First-principles data

Compound	Space group	System	Method	Remark	Result
titanium carbide TiC	Fm-3m, cubic	I bound to the C vacancy, I coordination: 6 Ti + 12 C	DFT (r2SCAN)	rough, from a coarse k-mesh	relaxation volume 21.1 Å3
sapphire (Al2O3)	-	(C_{Al}–Zn_{Al}) defect complex, ground-state configuration in each charge state	hybrid DFT (HSE06)	not checked against measurements	relaxation volume ΔV_rel of the 0 charge state 6.5 Å3; slope of the defect formation energy versus biaxial strain in the (001) plane (tensile positive) for charge state 0 -73 meV/%; strain derivative of the defect formation energy for uniaxial stress along [100] (tensile strain positive), charge state 0, minimum over defect orientations -41 meV/%; highest slope of formation energy vs. tensile strain among defect orientations, uniaxial stress along [100], charge 0 -14 meV/%
β-Si3N4	-	Fe_{Si} defect, ground-state configuration in each charge state	DFT (r2SCAN)	not checked against measurements	V_rel (q = -1, E_F = VBM) 7.7 Å3; defect relaxation volume in charge state -1 at E_F = E_CBM 5.4 Å3
monoclinic ZrO2	-	vanadium replacing zirconium, ground-state configuration in each charge state	DD-r²SCAN	not checked against measurements	V_rel (q = +1, E_F = VBM) -3.4 Å3; defect relaxation volume in charge state +1 at E_F = E_CBM -3.0 Å3; ∂E^f/∂ε_biax, (001) plane, tensile ε > 0, q = +1, E_F = VBM 221 meV/%; strain sensitivity of the charged-state formation energy at the VBM, q = +1, uniaxial tensile stress along [100], signed per unit tensile strain 65 meV/%
rhombohedral LaAlO3	R-3c	Mg on Al's site next to Si on Al's site, in its lowest form at each charge	hybrid DFT (HSE06)	rough, as the host's stress is far from linear; not checked against measurements	V_rel (q = +1, E_F = VBM) 3.1 Å3; defect relaxation volume in charge state +1 at E_F = E_CBM 1.6 Å3
zinc-blende BN	-	Br_{i} defect, in the lowest-energy configuration along its migration path	hybrid DFT (HSE06)	a rival form or path lies close; not checked against measurements	V_rel (q = -1, E_F = VBM) 27.9 Å3; defect relaxation volume in charge state -1 at E_F = E_CBM 27.4 Å3
diamond cubic Si	Fd-3m, cubic	(Se_{Si}–Ni_{i}) defect complex, ground-state configuration in each charge state	DFT (r2SCAN)	-	V_rel (q = +1, E_F = VBM) 10.3 Å3; defect relaxation volume in charge state +1 at E_F = E_CBM 7.4 Å3; biaxial strain coefficient of the defect formation energy ((001) plane, tensile positive), lowest value over all orientations, charge state +1, Fermi energy at the valence-band edge -102 meV/%; upper bound over defect orientations of the formation energy change per unit tensile biaxial strain in the (001) plane, charge +1, Fermi level at VBM -32 meV/%; rate of change of the formation energy with uniaxial-stress tensile strain along [110], q = +1, Fermi energy at the valence band edge, lowest value over orientations -53 meV/%; strain coefficient of the formation energy (tension positive) for uniaxial loading along [110] with free lateral relaxation, most positive over orientations, charge +1, Fermi level at E_V 1 meV/%
bixbyite Sc2O3	-	(Mg_{Sc}–Vac_{O}) defect complex, ground-state configuration in each charge state	hybrid DFT (HSE06)	not checked against measurements	V_rel (q = +1, E_F = VBM) -0.2 Å3; defect relaxation volume in charge state +1 at E_F = E_CBM 1.1 Å3; biaxial strain coefficient of the defect formation energy ((001) plane, tensile positive), lowest value over all orientations, charge state +1, Fermi energy at the valence-band edge -6 meV/%; upper bound over defect orientations of the formation energy change per unit tensile biaxial strain in the (001) plane, charge +1, Fermi level at VBM 7 meV/%; rate of change of the formation energy with uniaxial-stress tensile strain along [110], q = +1, Fermi energy at the valence band edge, lowest value over orientations -27 meV/%; strain coefficient of the formation energy (tension positive) for uniaxial loading along [110] with free lateral relaxation, most positive over orientations, charge +1, Fermi level at E_V 30 meV/%
sphalerite ZnSe	-	Al_{Zn} defect, ground-state configuration in each charge state	hybrid DFT (HSE06)	not checked against measurements	V_rel (q = +1, E_F = VBM) 3.0 Å3; defect relaxation volume in charge state +1 at E_F = E_CBM 14.6 Å3; ∂E^f/∂ε_biax, (001) plane, tensile ε > 0, q = +1, E_F = VBM -10 meV/%; strain sensitivity of the charged-state formation energy at the VBM, q = +1, uniaxial tensile stress along [110], signed per unit tensile strain -5 meV/%
ZrSiO4	I41/amd	N on O's site next to N on O's site, in its lowest form at each charge	DFT (r2SCAN)	the pair may not be bound; not checked against measurements	V_rel (q = -2, E_F = VBM) 7.6 Å3; defect relaxation volume in charge state -2 at E_F = E_CBM -1.2 Å3; ∂E^f/∂ε_biax, (001) plane, tensile ε > 0, q = -2, E_F = VBM -94 meV/%; strain sensitivity of the charged-state formation energy at the VBM, q = -2, uniaxial tensile stress along [100], signed per unit tensile strain -45 meV/%
wurtzite AlN	-	(Li_{Al}–Zn_{Al}) defect complex, ground-state configuration in each charge state	DFT (r2SCAN)	not checked against measurements	V_rel (q = -1, E_F = VBM) 7.3 Å3; defect relaxation volume in charge state -1 at E_F = E_CBM 0.6 Å3; ∂E^f/∂ε_biax, (001) plane, tensile ε > 0, q = -1, E_F = VBM -285 meV/%; rate of change of the formation energy with uniaxial-stress tensile strain along [100], q = -1, Fermi energy at the valence band edge, lowest value over orientations -124 meV/%; strain coefficient of the formation energy (tension positive) for uniaxial loading along [100] with free lateral relaxation, most positive over orientations, charge -1, Fermi level at E_V -90 meV/%
hafnium zirconium oxide HfZrO4	Pc, monoclinic	(W_{Hf}–Y_{Zr}) defect complex, alloy with ordered site occupancies, energetically preferred defect structure taken separately for each charge	DFT (r2SCAN)	not checked against measurements	relaxation volume ΔV_rel of the 0 charge state 2.6 Å3
face-centered cubic Ag	-	Be at a substitutional site	DFT (r2SCAN)	the same calculation in PBEsol missed its lab check	relaxation volume -7.1 Å3; dE_f/dε for biaxial strain in the (111) plane, tension positive 50 meV/%; slope of defect formation energy vs. axial tensile strain, uniaxial stress in the [100] direction 7 meV/%
ScAl intermetallic	Pm-3m, cubic	Ar bound to the Al vacancy, Ar coordination: 8 Sc + 1 Al	DFT (r2SCAN)	rough, from a coarse k-mesh	relaxation volume 15.8 Å3
diamond-cubic Ge	-	(In_{Ge}–N_{Ge}) defect complex, ground-state configuration in each charge state	DFT (r2SCAN)	-	V_rel (q = -1, E_F = VBM) -11.0 Å3; defect relaxation volume in charge state -1 at E_F = E_CBM -18.5 Å3; ∂E^f/∂ε_biax, (001) plane, tensile ε > 0, q = -1, E_F = VBM 64 meV/%; rate of change of the formation energy with uniaxial-stress tensile strain along [110], q = -1, Fermi energy at the valence band edge, lowest value over orientations 25 meV/%; strain coefficient of the formation energy (tension positive) for uniaxial loading along [110] with free lateral relaxation, most positive over orientations, charge -1, Fermi level at E_V 39 meV/%
α-quartz SiO2	P3221	Hf on Si's site next to N on O's site, in its lowest form at each charge	DD-r²SCAN	not checked against measurements	V_rel (q = +1, E_F = VBM) 14.2 Å3; defect relaxation volume in charge state +1 at E_F = E_CBM 34.9 Å3
wurtzite ZnO	P63mc, hexagonal	(Ag_{Zn}–Vac_{O}) defect complex, ground-state configuration in each charge state	DD-r²SCAN	not checked against measurements	V_rel (q = -1, E_F = VBM) -3.7 Å3; defect relaxation volume in charge state -1 at E_F = E_CBM -6.2 Å3; ∂E^f/∂ε_biax, (001) plane, tensile ε > 0, q = -1, E_F = VBM 59 meV/%; rate of change of the formation energy with uniaxial-stress tensile strain along [100], q = -1, Fermi energy at the valence band edge, lowest value over orientations 16 meV/%; strain coefficient of the formation energy (tension positive) for uniaxial loading along [100] with free lateral relaxation, most positive over orientations, charge -1, Fermi level at E_V 17 meV/%
monoclinic HfO2	P21/c, monoclinic	(C_{O}–W_{Hf}) defect complex, ground-state configuration in each charge state	hybrid DFT (HSE06)	not checked against measurements	V_rel (q = -1, E_F = VBM) 2.8 Å3; defect relaxation volume in charge state -1 at E_F = E_CBM 2.7 Å3
Si2N2O	Cmc21, orthorhombic	(B_{Si}–Vac_{O}) defect complex, ground-state configuration in each charge state	DD-r²SCAN	not checked against measurements	relaxation volume ΔV_rel of the 0 charge state -4.0 Å3
zinc-blende InP	F-43m, cubic	(P_{In}–P_{In}) defect complex, ground-state configuration in each charge state	hybrid DFT (HSE06)	-	relaxation volume ΔV_rel of the 0 charge state -24.9 Å3; lowest (most negative or least positive) strain derivative of the formation energy among defect orientations, (001) biaxial tension, q = 0 14 meV/%; upper bound over defect orientations of the formation energy change per unit tensile biaxial strain in the (001) plane, defect charge 0 168 meV/%; strain derivative of the defect formation energy for uniaxial stress along [110] (tensile strain positive), charge state 0, minimum over defect orientations -48 meV/%; highest slope of formation energy vs. tensile strain among defect orientations, uniaxial stress along [110], charge 0 132 meV/%
hafnon (HfSiO4)	-	(B_{Si}–La_{Hf}) defect complex, ground-state configuration in each charge state	DFT (r2SCAN)	the pair may not be bound; not checked against measurements	V_rel (q = -2, E_F = VBM) 12.1 Å3; defect relaxation volume in charge state -2 at E_F = E_CBM 4.2 Å3; ∂E^f/∂ε_biax, (001) plane, tensile ε > 0, q = -2, E_F = VBM -270 meV/%; rate of change of the formation energy with uniaxial-stress tensile strain along [100], q = -2, Fermi energy at the valence band edge, lowest value over orientations -130 meV/%; strain coefficient of the formation energy (tension positive) for uniaxial loading along [100] with free lateral relaxation, most positive over orientations, charge -2, Fermi level at E_V -126 meV/%
wurtzite GaN	-	(S_{N}–H_{i}) defect complex, ground-state configuration in each charge state	hybrid DFT (HSE06)	not checked against measurements	relaxation volume ΔV_rel of the 0 charge state 16.2 Å3; slope of the defect formation energy versus biaxial strain in the (001) plane (tensile positive) for charge state 0 -281 meV/%; strain derivative of the defect formation energy for uniaxial stress along [100] (tensile strain positive), charge state 0, minimum over defect orientations -97 meV/%; highest slope of formation energy vs. tensile strain among defect orientations, uniaxial stress along [100], charge 0 -92 meV/%
3C-GaP	-	(Te_{P}–Vac_{Ga}) defect complex, ground-state configuration in each charge state	DFT (r2SCAN)	not checked against measurements	V_rel (q = -2, E_F = VBM) -0.6 Å3; defect relaxation volume in charge state -2 at E_F = E_CBM 5.5 Å3; ∂E^f/∂ε_biax, (001) plane, tensile ε > 0, q = -2, E_F = VBM 4 meV/%; rate of change of the formation energy with uniaxial-stress tensile strain along [110], q = -2, Fermi energy at the valence band edge, lowest value over orientations -9 meV/%; strain coefficient of the formation energy (tension positive) for uniaxial loading along [110] with free lateral relaxation, most positive over orientations, charge -2, Fermi level at E_V 13 meV/%
4H-SiC	-	(Cl_{C}–Sc_{Si}) defect complex, ground-state configuration in each charge state	hybrid DFT (HSE06)	not checked against measurements	V_rel (q = +1, E_F = VBM) 19.6 Å3; defect relaxation volume in charge state +1 at E_F = E_CBM 20.0 Å3; ∂E^f/∂ε_biax, (001) plane, tensile ε > 0, q = +1, E_F = VBM -713 meV/%; rate of change of the formation energy with uniaxial-stress tensile strain along [100], q = +1, Fermi energy at the valence band edge, lowest value over orientations -287 meV/%; strain coefficient of the formation energy (tension positive) for uniaxial loading along [100] with free lateral relaxation, most positive over orientations, charge +1, Fermi level at E_V -272 meV/%
ZrSi	Cmcm	added Zr atom, having taken the site of one Si, which it pushed off	DFT (r2SCAN)	-	relaxation volume V_rel calculated with a supercell of 192 lattice sites 34.5 Å3; minimum interatomic distance between the defect atom and Si 2.49 Å; Q_Bader(Zr), defect atom 0.65 e
rutile SnO2	P42/mnm	interstitial S, in the lowest form on its migration path	hybrid DFT (HSE06)	a rival form or path lies close; not checked against measurements	V_rel (q = +2, E_F = VBM) 17.1 Å3; defect relaxation volume in charge state +2 at E_F = E_CBM 34.8 Å3
rutile GeO2	-	Ti_{i} defect, in the lowest-energy configuration along its migration path	DFT (PBEsol)	not checked against measurements	V_rel (q = +2, E_F = VBM) 27.0 Å3; defect relaxation volume in charge state +2 at E_F = E_CBM 43.5 Å3
iridium oxide IrO2	P42/mnm, tetragonal	Cl bound to the O vacancy, Cl coordination: 3 Ir + 5 O	DFT (r2SCAN)	rough, from a coarse k-mesh	relaxation volume 9.8 Å3
zinc-blende GaAs	F-43m	As on Ga's site next to Mg on Ga's site, in its lowest form at each charge	DD-r²SCAN	-	relaxation volume ΔV_rel of the 0 charge state 14.3 Å3; lowest (most negative or least positive) strain derivative of the formation energy among defect orientations, (001) biaxial tension, q = 0 -77 meV/%; upper bound over defect orientations of the formation energy change per unit tensile biaxial strain in the (001) plane, defect charge 0 -77 meV/%; strain derivative of the defect formation energy for uniaxial stress along [110] (tensile strain positive), charge state 0, minimum over defect orientations -51 meV/%; highest slope of formation energy vs. tensile strain among defect orientations, uniaxial stress along [110], charge 0 -25 meV/%
Mo3Al intermetallic	Pm-3n, cubic	phosphorus hopping between interstitial positions, P adjacent to 6 Mo and 1 Al at the highest saddle of the three-dimensional diffusion path, with host Mo shifted out of lattice positions	DFT (r2SCAN)	rough, from a coarse k-mesh	relaxation volume 19.7 Å3
GaSb-I	-	Ga_{Sb} defect, ground-state configuration in each charge state	DD-r²SCAN	not checked against measurements	V_rel (q = -2, E_F = VBM) -8.8 Å3; defect relaxation volume in charge state -2 at E_F = E_CBM -55.3 Å3; ∂E^f/∂ε_biax, (001) plane, tensile ε > 0, q = -2, E_F = VBM 35 meV/%; strain sensitivity of the charged-state formation energy at the VBM, q = -2, uniaxial tensile stress along [110], signed per unit tensile strain 17 meV/%
cubic Y2O3	Ia-3, cubic	(N_{O}–N_{O}) defect complex, ground-state configuration in each charge state	hybrid DFT (HSE06)	not checked against measurements	V_rel (q = +2, E_F = VBM) 6.8 Å3; defect relaxation volume in charge state +2 at E_F = E_CBM 16.1 Å3